Simulation summary

| crystal | functional | remark | energy change on adsorbing a free atom at the step's foot (negative if bound) [eV] |
|---|---|---|---|
| isolated Zn adatom at the A step of stepped Hf(0001) (square microfacet) | DFT-PBEsol | the same calculation in r2SCAN+rVV10 missed its lab check on metal adatoms | -2.252 |
| single cobalt adatom at a close-packed step of Pt(100) | RPBE | the same calculation in r2SCAN+rVV10 missed its lab check on metal adatoms | -4.213 |